Computed values

1. CsCrVCl6 (space group P312), point defect Li_i^{×}, calculated in a cell of 27 atoms: r²SCAN+rVV10 net spin magnetic moment per cell 19 μ_B, maximum local spin moment 3.195 μ_B
2. ordered Hf0.25Ti0.75O2 (space group Cm), point defect V_Ti^{×} (site 2 of 3), calculated in a cell of 36 atoms: SCAN+rVV10 net spin magnetic moment per cell 4 μ_B, maximum local spin moment 0.706 μ_B
3. RaPdO3 (space group P6_3mc), point defect Ag_Pd, on 1 of 6 sublattice sites: PBEsol+U net spin magnetic moment per cell 0.999 μ_B, maximum local spin moment 0.292 μ_B
4. InGa3TeSe3 (space group P3m1), point defect Bi_Te, on 1 of 4 sublattice sites: r²SCAN+D3(BJ) (remark: doubtful: the moment doesn't fit the electron count, so bands are partly filled on this k-mesh) net spin magnetic moment per cell 0.556 μ_B, maximum local spin moment 0.105 μ_B
5. MgY2HfO6 (space group R3), P substituting for O (site 1 of 2), 1 in 24: rMS-RPBEl net spin magnetic moment per cell 0.999 μ_B, maximum local spin moment 0.281 μ_B
6. cubic perovskite SrSiO3, point defect Lu_Sr, on 1 of 8 sublattice sites: AM05 (remark: doubtful) net spin magnetic moment per cell 0.263 μ_B, maximum local spin moment 0.019 μ_B
7. Cs3TeO3F3 (space group R3), point defect S_F, on 1 of 9 sublattice sites: MS-B86bl net spin magnetic moment per cell 1 μ_B, maximum local spin moment 0.354 μ_B
8. CuZn2WO6 (space group P1), point defect V_O^{×} (site 5 of 6), calculated in a cell of 30 atoms: PBEsol net spin magnetic moment per cell 1 μ_B, maximum local spin moment 0.427 μ_B
9. InMn2GaO6 (space group R3), point defect V_In^{×}, calculated in a cell of 40 atoms: PBEsol net spin magnetic moment per cell 29 μ_B, maximum local spin moment 3.374 μ_B
10. Ba2TiO4 (space group P2_1/c), point defect Ga_Ti, on 1 of 4 sublattice sites: r²SCAN net spin magnetic moment per cell 1 μ_B, maximum local spin moment 0.632 μ_B
11. Rb4AuI2Cl (space group P2/m), point defect V_I^{×} (site 2 of 2), calculated in a cell of 32 atoms: r²SCAN+D3(BJ) net spin magnetic moment per cell 1 μ_B, maximum local spin moment 0.021 μ_B
12. 8H-ZnS (space group P6_3mc), substitutional vanadium on the zinc site (site 2 of 4), on 1 of 24 sublattice sites: SCAN0 net spin magnetic moment per cell 3 μ_B, maximum local spin moment 2.550 μ_B